Relaxed structures from a DFT study of cleavage through a sheet of Mo on Ti sites in the (100) plane of TiN (Fm-3m); 2.79 Mo per nm² or 1 per 4 primitive cells of the plane, neutral cell, cut between atomic planes 2.12 Å apart, with Ti and N outermost on both sides

They can include metastable forms, forms that only their symmetry keeps from distorting, and reference structures, such as a clean host or a free molecule. Many lattices were held, and may come from another functional. Learned potentials proposed many of the starting structures, and made any amorphous part.

A slab (1 Mo, 24 N and 23 Ti atoms), relaxed in r2SCAN with the first 16 atoms held:
48
Lattice="5.9841 0 0 0 5.9841 0 0 0 23.1" pbc="T T F"
N 1.496 1.495 10.481
N 4.488 1.495 10.481
Ti 0 2.991 10.481
Ti 2.992 2.991 10.481
N 1.496 4.487 10.481
N 4.488 4.487 10.481
Ti 0 5.983 10.481
Ti 2.992 5.983 10.481
Ti 1.496 1.495 12.597
Ti 4.488 1.495 12.597
N 0 2.991 12.597
N 2.992 2.991 12.597
Ti 1.496 4.487 12.597
Ti 4.488 4.487 12.597
N 0 5.983 12.597
N 2.992 5.983 12.597
N 1.496 1.495 6.21
N 4.488 1.495 6.205
N 1.496 4.487 6.205
N 4.488 4.487 6.208
Ti 0 2.991 6.377
Ti 2.992 2.991 6.377
Ti 0 5.984 6.377
Ti 2.992 5.984 6.377
Ti 1.496 1.495 8.414
Ti 4.488 1.495 8.379
N 0 2.992 8.354
N 2.993 2.992 8.354
Ti 1.496 4.487 8.379
Ti 4.488 4.487 8.404
N 0 5.983 8.354
N 2.993 5.983 8.354
N 4.488 4.487 14.617
N 1.496 1.495 14.725
N 4.488 1.495 14.733
Ti 3.009 3.008 14.715
Ti 5.967 3.008 14.715
N 1.496 4.487 14.733
Ti 3.009 5.966 14.715
Ti 5.967 5.966 14.715
Mo 4.488 4.487 16.633
Ti 1.496 1.495 16.716
Ti 4.488 1.495 16.712
Ti 1.496 4.487 16.712
N 0.026 0.025 16.899
N 2.966 0.025 16.899
N 0.026 2.965 16.899
N 2.966 2.965 16.899

A periodic cell of the crystal with a sheet of the guest (MoTi23N24), relaxed in r2SCAN:
{"group": "P4/mmm", "cell": {"a": 5.984, "c": 12.737}, "sites": [["Mo", "1d", 0.5, 0.5, 0.5], ["N", "1a", 0, 0, 0], ["N", "1c", 0.5, 0.5, 0], ["N", "2f", 0, 0.5, 0], ["N", "2g", 0, 0, 0.3325], ["N", "2h", 0.5, 0.5, 0.3283], ["N", "4i", 0, 0.5, 0.3344], ["N", "4k", 0.244, 0.244, 0.5], ["N", "8r", 0.2495, 0.2495, 0.1667], ["Ti", "1b", 0, 0, 0.5], ["Ti", "2e", 0, 0.5, 0.5], ["Ti", "2g", 0, 0, 0.1649], ["Ti", "2h", 0.5, 0.5, 0.1624], ["Ti", "4i", 0, 0.5, 0.1688], ["Ti", "4j", 0.2508, 0.2508, 0], ["Ti", "8r", 0.2521, 0.2521, 0.3337]]}
